We ran PET-OMat-S (machine-learned potential) on Cr1 Cs1 S2 (Immm, #71) (remark: doubtful: it relaxed to a cell whose proportions differ from the given one's by over 8%) and found that its V/N is 29.9 Å^3/atom.
We ran SCAN0 on Cd4 Hg2 S3 Se3 (P3m1, #156) (at 2 GPa) and found that its calculated energy band gap is 1.80 eV.
We ran DFT (r2SCAN) on Bi1 O3 Sc1 (Cc, #9) (-0.75% uniaxial strain along [001]) (remark: doubtful) and found that its hole effective mass (harmonic mean over directions) is 1.632 m_e.
When Ge2 Pb1 Se3 (P21/m, #11) (on the lattice of PbSn2Se3) is calculated with hybrid DFT (HSE06), the calculated energy band gap is 0.59 eV.
We ran r²SCAN+rVV10 on AsS (P63mc) and found that its Fermi-surface average of vF is 3.931 10⁵ m/s.
When Mg8 S16 Si3 Ti1 (Pm, #6) is calculated with MACE-MPA-0+D3(BJ) (machine-learned potential), the V/N is 19.5 Å^3/atom.
We ran DFT-PBEsol on O4 Ti1 Zr1 (C2/m, #12) and found that its V/N is 13.2 Å^3/atom.
When tetramanganese nitride (Pm-3m, #221) (+1.6% uniaxial strain along [111], other dimensions held) is calculated with DFT (r2SCAN), the calculated energy band gap is 0.00 eV.
We ran PET-OMat-S (machine-learned potential) on Al1 Ga1 Ti4 (Cmmm, #65) and found that its G_VRH is 49.05 GPa, its aggregate Young's modulus Y (VRH) is 129.0 GPa, its νH is 0.315, its longitudinal sound velocity vl (polycrystalline) is 6.143 km/s, its transverse elastic wave velocity in the polycrystal is 3.192 km/s and its Debye characteristic temperature from elastic data is 417.2 K.
We ran PET-OMat-S (machine-learned potential) on Al1 In1 Pt6 (P4/mmm, #123) and found that its bulk modulus K is 195 GPa.
When Mg1 Pb2 Se3 (Immm, #71) (+3% biaxial strain in the (001) plane) is calculated with DD-r²SCANH, the calculated direct band gap is 1.702 eV.
We ran hybrid DFT (HSE06) on Ge1 O4 Ti1 (I-4, #82) (+1.5% biaxial strain in the (001) plane) and found that its unit cell dimension a is 5.710 Å, its length of lattice vector c is 8.051 Å, its density ρ is 2.334 g/cm^3, its mean nearest-neighbour distance is 1.743 Å, its shortest O–neighbor distance in the first coordination shell is 1.734 Å and its longest O bond length in the first coordination shell is 1.792 Å.
When Co2 Fe5 (C2/m, #12) is calculated with EAM (force field) (remark: without LO-TO splitting), the highest Γ-point phonon frequency is 310 cm^-1.
We ran DFT (r2SCAN) on As1 K1 Se3 (Immm, #71) (remark: doubtful) and found that its hole effective mass (harmonic mean over directions) is 0.701 m_e.
We ran DFT-PBEsol on Cu1 Fe1 Se3 (R-3, #148) and found that its E_f is -0.19 eV atom⁻¹.
When Fe2 Mn4 Ni3 Pt1 (P4mm, #99) is calculated with DFT (r2SCAN) (remark: doubtful: it relaxed to a cell whose proportions differ from the given one's by over 8%), the E_f is -0.06 eV atom⁻¹.
When In1 Sb2 Zn2 (Fmm2, #42) is calculated with DFT (r2SCAN), the E_f is 0.01 eV atom⁻¹.
When Ge4 W3 (I4/mmm, #139) is calculated with DFT-PBEsol, the V/N is 15.0 Å^3/atom.
We ran MACE-MPA-0+D3(BJ) (machine-learned potential) on SbGaS2Se (Cmc21) and found that its frequency of the lowest Γ-point optical mode (negative values denote imaginary frequencies) is 14.40 cm^-1.
We ran PET-MAD-S 1.6 (machine-learned potential) on Ag3 F7 Ti1 (R3m, #160) and found that its elastic constant C44 is 17.59 GPa, its νH is 0.375, its longitudinal sound velocity vl (polycrystalline) is 3.942 km/s, its transverse elastic wave velocity in the polycrystal is 1.764 km/s and its Debye characteristic temperature from elastic data is 251.0 K.
When Ca3 Hg1 Zn3 (Imm2, #44) is calculated with PET-OMAD-S (machine-learned potential), the V/N is 24.1 Å^3/atom.
When Hf1 N1 V2 (P4/nmm, #129) is calculated with hybrid DFT (HSE06), the average DOS within approximately ±0.2 eV of the Fermi level is 0.656 states/eV per atom.
When Cu4 Ir1 Ta1 (F-43m, #216) is calculated with DFT-PBEsol, the νH is 0.314, the longitudinal sound velocity vl (polycrystalline) is 5.162 km/s, the transverse elastic wave velocity in the polycrystal is 2.689 km/s and the Debye characteristic temperature from elastic data is 386.8 K.
We ran MGGAC on ScNbMn2 (P4/mmm) and found that its average DOS within approximately ±0.2 eV of the Fermi level is 0.869 states/eV per atom, its spin polarisation near the Fermi level is -77.74 % and its maximum atom-resolved spin moment is 1.460 Bohr magnetons.
When H1 In1 O3 S1 (P-1, #2) is calculated with DFT (r2SCAN), the median optical transition energy is 8.408 eV.
We ran r²SCAN+D3(BJ) on vanadium disulfide (P63/mmc, #194) and found that its density ρ is 3.810 g/cm^3, its mean nearest-neighbour distance is 2.335 Å, its unit cell dimension a is 3.166 Å, its length of lattice vector c is 23.12 Å and its ⟨d⟩ from the V site to its 6 NNs is 2.335 Å.
We ran DFT (r2SCAN) on Ga4 N3 P1 (R3m, #160) (at 2 GPa) and found that its unit cell dimension a is 3.324 Å, its length of lattice vector c is 33.14 Å, its density ρ is 5.529 g/cm^3, its mean nearest-neighbour distance is 1.987 Å, its shortest N–neighbor distance in the first coordination shell is 1.940 Å and its longest N bond length in the first coordination shell is 2.010 Å.
When Ca3Ta2O3Te4 (P63) is calculated with DFT-PBEsol, the bulk modulus K is 54 GPa.
We ran DFT-PBEsol on Ge1 O12 Si3 Zn4 (P-1, #2) (at 7.5 GPa) and found that its V/N is 8.3 Å^3/atom.
When Cd2 Mg2 S5 Zn1 (Imm2, #44) is calculated with r²SCAN0, the R(589 nm) is 12.46 %, the index of refraction n for 589 nm light is 2.091, the Im(ñ) at 589 nm is 0.000, the index of refraction n for 193 nm light is 2.618 and the Im(ñ) at 193 nm is 0.746.
We ran DFT (r2SCAN) on C2 Ta1 V2 (R-3m, #166) (+1.6% biaxial strain in the (11-20) plane, other dimensions held) and found that its mean nearest-neighbour distance is 2.075 Å, its shortest V–neighbor distance in the first coordination shell is 2.036 Å and its longest V bond length in the first coordination shell is 2.052 Å.
We ran DFT (r2SCAN) on Ag3 Cd1 (Pnma, #62) and found that its E_f is -0.04 eV atom⁻¹.